Simulation summary

AlN, substitutional B impurity at the Al site paired with a N interstitial, charge +2, Cs symmetry, atom: the defect's B, with 3 N as neighbours by DFT (r2SCAN) => Einstein frequency along the stiffest axis (all other atoms fixed) 1024 1/cm, Einstein-oscillator wavenumber ν̃_E for one atom vibrating along its second-stiffest axis in an otherwise rigid lattice 950 1/cm, lowest vibrational wavenumber from the single-atom partial Hessian (all other atoms frozen) 642 1/cm
dissociation of adsorbed N₂H₄ into adsorbed NH₂NH and H on F-precovered Ir(211) (12.8 F atoms per nm²), surface cell area 1.09 nm² by harmonic transition-state theory on optB88-vdW//rev-vdW-DF2 (remark: the same calculation in rev-vdW-DF2 missed its lab check on clean surfaces' barriers; the layer rearranges into a higher form than its reference, and a lower one may exist) => log10 of the forward rate constant in s⁻¹ at 200 °C -3.8, log10 of the forward rate constant in s⁻¹ at 300 °C -0.8, log10 of the forward rate constant in s⁻¹ at 400 °C 1.3
gaseous Ag(MeCp), name: (methylcyclopentadienyl)silver by G0W0@ωB97X-D3(BJ)//ωB97X-D3(BJ) (remark: not checked against measurements) => IE of occupied level 19, numbered from the top with degenerate levels merged 25.6 eV
amorphous Ga-Zn oxide (Ga:Zn = 1:2), O atom (bonded to 1 Ga and 2 Zn; 3.05 Å from the defect) at interstitial H (charge +1; as a hydroxyl; nearest metals Zn at 2.4 Å, Ga at 2.4 Å, Zn at 2.5 Å, Zn at 2.7 Å and Ga at 2.9 Å) by DFT (r2SCAN) (remark: not checked against measurements; a learned potential made the glass; without the cell's charged background, about 0.2 eV higher per unit of positive charge; with the core hole its sign may differ) => initial-state O 1s core-level shift (CLS) from the mean O binding energy in the defect-free film -0.15 eV, initial-state O 1s core-level shift (CLS) from the same atom's binding energy in the pristine structure 0.47 eV
Ru(C₆H₆)* → Ru* + C₆H₆* on the Ru(101̄1) surface by harmonic transition-state theory on RPBE//rev-vdW-DF2 (remark: an adsorbate's ring lies on the surface, and has nearly left its metal; an earlier saddle may be higher) => log10 of the forward rate constant in s⁻¹ at 200 °C 11.1, log10 of the forward rate constant in s⁻¹ at 300 °C 11.4, log10 of the forward rate constant in s⁻¹ at 400 °C 11.7
the reaction TaF5* → TaF4* + F* on Si-terminated TaSi2(10-12) precovered with 13.8 H per nm², 1.53 nm² cell by harmonic transition-state theory on RPBE//rev-vdW-DF2 (remark: the layer rearranges into a higher form than its reference, and a lower one may exist; may be too fast, as any rise to the separated fragments isn't counted) => log10 of the forward rate constant in s⁻¹ at 200 °C -0.5, log10 of the forward rate constant in s⁻¹ at 300 °C 1.7, log10 of the forward rate constant in s⁻¹ at 400 °C 3.2, log10(reaction probability per collision from the gas) at 300 °C, site blocking by the layer ignored -14.9
initially clean buckled-dimer Si(100)-p(2×2) with 13.5 F atoms added per nm², one impact of a neutral 25 eV He atom, normally incident, aimed 0.72 Å from F at height 1.0 Å and 1.81 Å from Si at depth 0.2 Å, substrate temperature 0 K, depths relative to the highest substrate atom, negative above it by r²SCAN molecular dynamics (remark: one trajectory, not a mean) => nearest-neighbor distance of the projectile at t = 77.1 fs 3.19 Å
diffusion of the interstitial H along the coincidence interface of C54 TiSi2(001) with Ti-terminated TiN(111), TiN strained -3.1% and -3.6% to fit a 7:19 ratio of surface cells at 4.2° rotation, in the setting with a shortest and c longest by DFT-PBEsol (remark: the same calculation in r2SCAN missed its lab check; an idealized interface; not relaxed in its magnetic state; the interface was relaxed in a higher electronic state) => defect formation energy at the boundary minus that of the same defect in bulk TiSi₂ -1.02 eV
WCl₅ adsorbed on bare TiSi₂(001), Strukturbericht type C54, 0.64 intact molecules per nm² by optB88-vdW (remark: the thin slab distorts; the surface is metastable, as it has a lower form; at best metastable, as a reacted form is lower in r2SCAN+rVV10) => min. d(Cl–Ti), adsorbate Cl to surface Ti 2.36 Å
a-GaZnO (Ga:Zn = 1:5), Zn atom (neighbours O at 1.87, 2.00 and 2.31 Å; H at 1.54 Å; nearest metal Ga at 2.82 Å; 1.54 Å from the defect) at interstitial H (charge -1; as H on metal; nearest metals Zn at 1.5 Å, Zn at 2.0 Å, Zn at 2.7 Å, Zn at 2.8 Å and Zn at 3.0 Å) by r²SCAN ΔSCF (remark: not checked against measurements; a learned potential made the glass; usually not the lowest form at this charge; without the cell's charged background, about 0.2 eV higher per unit of positive charge) => Zn 2p core-level binding energy shift relative to the Zn average in the defect-free film 0.23 eV
a-GaZnO (Ga:Zn = 5:1), Zn atom (bonded to 5 O; 3.84 Å from the defect) at an O vacancy (charge 0; the missing O was bonded to 3 Ga; nearest metals Ga at 1.5 Å, Ga at 1.6 Å, Ga at 2.8 Å, Ga at 3.1 Å and Ga at 3.7 Å) by DFT (r2SCAN) (remark: such values missed their lab check; a learned potential made the glass) => ⁶⁷Zn quadrupole coupling constant (C_Q) -11.0 MHz, asymmetry parameter of the nuclear quadrupole interaction 0.58
amorphous In-Ga-Zn-O (In:Ga:Zn = 5:1:3), O atom (bonded to 1 In, 1 Ga and 1 Zn; to 2 In, 1 Ga and 1 Zn without the defect; 2.83 Å from the defect) at interstitial H (charge -1; as a hydroxyl; nearest metals Zn at 2.3 Å, In at 2.6 Å, Ga at 2.8 Å, In at 2.9 Å and Zn at 3.0 Å) by DFT (r2SCAN) (remark: not checked against measurements; a learned potential made the glass; it may ionize in a larger cell; metals trap two of the electrons, and in HSE06 such forms are almost never as stable as charge +1; without the cell's charged background, about 0.2 eV higher per unit of positive charge; with the core hole its sign may differ) => initial-state O 1s core-level shift (CLS) from the mean O binding energy in the defect-free film -0.46 eV, initial-state O 1s core-level shift (CLS) from the same atom's binding energy in the pristine structure -0.74 eV
monoclinic HfO₂, substitutional Lu impurity at the Hf site paired with a substitutional Nb impurity at the Hf site, most favourable atomic arrangement for each defect charge by HSEsol (remark: not checked against measurements) => Ω_rel at q = 0 0.9 Å³, formation energy sensitivity to equibiaxial tensile strain in the (001) plane for the defect with charge 0, ∂E_form/∂ε -15 meV/%, slope of defect formation energy vs. axial tensile strain, uniaxial stress in the [100] direction, q = 0 -4 meV/%
CuCl₂(001) slab, reaction Cu* + 2 Cl* + PF3(g) → Cu vacancy + CuCl2(PF3)(g) at a top Cu atom (originally bonded to 4 Cl), 1.67 nm² surface cell by rev-vdW-DF2//r²SCAN+rVV10 (remark: not checked against measurements; a lower magnetic state may exist; its electronic state is in doubt) => overall energy of reaction per atom etched 2.26 eV
beta-Si₃N₄ [P6₃/m, No. 176], substitutional Zn impurity at the Si site, 1×10^20 uncharged defects per cm³, each with 2 unpaired electrons by PBEsol (partly with r²SCAN force constants) + T-matrix and Boltzmann transport (remark: the same calculation in r2SCAN missed its lab check; leaves out scattering by the defect's spin or reorientation; this method makes the pure crystal's conductivity far too high; the force constants are rough; sensitive to a small gap between the defect's levels) => mean inverse phonon lifetime at 2 THz from defect-induced force-constant changes alone 4.7 ns⁻¹, mean inverse phonon lifetime at 3 THz from defect-induced force-constant changes alone 45 ns⁻¹, mean inverse phonon lifetime at 4 THz from defect-induced force-constant changes alone 57 ns⁻¹, mean inverse phonon lifetime at 6 THz from defect-induced force-constant changes alone 270 ns⁻¹, mean inverse phonon lifetime at 8 THz from defect-induced force-constant changes alone 200 ns⁻¹, mean inverse phonon lifetime at 12 THz from defect-induced force-constant changes alone 140 ns⁻¹
corundum (Al₂O₃), substitutional Mg impurity at the Al site paired with a substitutional N impurity at the O site, charge 0, spin 1, about C1 symmetry, nucleus: O with 4 Al at 1.85 to 2.01 Å, 2.63 Å from the atom with the most spin by PBEsol on HSE06 geometries => isotropic part of the ¹⁷O hyperfine tensor -3.58 MHz, ¹⁷O anisotropic hfi parameter (A∥ − a)/2 -5.59 MHz, ¹⁷O quadrupole coupling constant 1.59 MHz, atomic spin population (Voronoi partitioning) 0.064 electrons